DFT results

Task: estimate the r2SCAN-D4//ωB97X-D3(BJ) result for gaseous MoMe(CO) (name: carbonyl(methyl)molybdenum) (remark: the doublet is spin-contaminated, so the true gap may differ much).
Answer: electronic energy difference, doublet minus sextet 0.48 eV

Task: estimate the r2SCAN-D4//ωB97X-D3(BJ) result for gaseous WCp(CO) (name: carbonyl(cyclopentadienyl)tungsten) (remark: a ground state's spin is unsure).
Answer: electronic energy difference, doublet minus sextet 0.08 eV and quartet-state electronic energy with respect to the sextet state 0.32 eV

Q: What does ωB97M-V//ωB97X-D3(BJ) give for gaseous Cr(PF3)3⁻ (sextet, anion of: tris(trifluorophosphine)chromium) (remark: a ground state's spin is unsure)?
A: The electronic energy difference, doublet minus sextet is 0.03 eV and the quartet-state electronic energy with respect to the sextet state is 0.17 eV.

Q: What does PBE0-D3(BJ)//ωB97X-D3(BJ) give for gaseous Mo(C4H6)⁻ (sextet, anion of: (butadiene)molybdenum) (remark: the doublet is spin-contaminated, so the true gap may differ much; a ground state's spin is unsure)?
A: The electronic energy difference, doublet minus sextet is 0.15 eV.

Q: What does B2GP-PLYP-D3(BJ)//ωB97X-D3(BJ) give for gaseous MoCl2(PMe3)⁻ (sextet, anion of: dichloro(trimethylphosphine)molybdenum) (remark: the doublet is spin-contaminated, so the true gap may differ much; a ground state's spin is unsure)?
A: The electronic energy difference, doublet minus sextet is 0.26 eV.

Q: What does r2SCAN-D4//ωB97X-D3(BJ) give for gaseous Mo(C2H4)(CO)⁺ (sextet, cation of: carbonyl(ethylene)molybdenum) (remark: the doublet is spin-contaminated, so the true gap may differ much; a ground state's spin is unsure)?
A: The electronic energy difference, doublet minus sextet is 0.34 eV.

Q: What does r2SCAN-D4//ωB97X-D3(BJ) give for gaseous W(CO)(PH3)⁺ (sextet, cation of: carbonyl(phosphine)tungsten) (remark: the doublet is spin-contaminated, so the true gap may differ much)?
A: The electronic energy difference, doublet minus sextet is 0.54 eV.

Task: estimate the B2GP-PLYP-D3(BJ)//ωB97X-D3(BJ) result for gaseous MoCl(NCMe) (name: (acetonitrile)chloromolybdenum) (remark: the doublet is spin-contaminated, so the true gap may differ much; a ground state's spin is unsure).
Answer: electronic energy difference, doublet minus sextet 0.47 eV